DFT results

formula, space group, system, functional, calculated energy gap [eV]
Ba7Sr6Hg(O2)14, "P-1, triclinic", start: r²SCAN, GW (G0W0 from r2SCAN), 4.08